## CuAl3 (No. 166), (11-20)-oriented surface, film 4.2 angstroms in thickness
MS-B86bl results
D(E) averaged from about 0.2 eV below to about 0.2 eV above EF: 0.400 states/eV per atom

## Cs2YbCl4 (No. 139)
MACE-MPA-0 (machine-learned potential) results
enthalpy of formation: -2.36 eV/atom

## Sr2RhGa (No. 160)
r2SCAN+SOC results
D(E) averaged from about 0.4 eV below to about 0.4 eV above EF: 0.713 states/eV per atom

## MoPtPd, film, in (110) orientation,, film thickness ~11 Å, plane indexed on the ordered lattice, Ni replacing the outermost Pd atoms
HSE06 results
workfunction: 5.10 eV

## ZrPt6Ag (P4/mmm)
LDA (VWN) results
calculated energy gap: 0.00 eV

## InGaZnO4 (R3m), Fe substituting for Ga, 1 in 7
HSE06 results
calculated maximum gap around the Fermi energy: 2.774 eV
calculated occupied-unoccupied gap: 2.774 eV
net spin magnetic moment per cell: 5 μ_B
largest single-site spin moment (m_max): 4.083 μ_B
measured: undoped InGaZnO4 (R-3m): band gap 3.5 eV (single crystal)

## Cs2Sb2Al2O7 (No. 164), K atom occupying a Cs lattice site, sublattice concentration 1/6
r2SCAN+rVV10 results
substitution energy: 0.18 eV

## Pd2Cu7AlSn2 (No. 44)
PBEsol results
enthalpy of formation: -0.20 eV/atom

## ScIn4N5 (Cm), (010) surface, 3.5 Å film
HISS results
ionisation energy: 5.56 eV

## HgZn4STe4 (No. 44), (100)-oriented surface, film 8.5 angstroms in thickness
PBEsol results
ionisation energy: 5.35 eV

## Sr2ZnGeN (P21/m), (010) surface, 3.8 Å film
optB88-vdW results
ionisation energy: 2.54 eV

## Ta4Ru3Al (No. 123), (110)-oriented surface, film 8.5 angstroms in thickness
HSE06 results
workfunction: 4.50 eV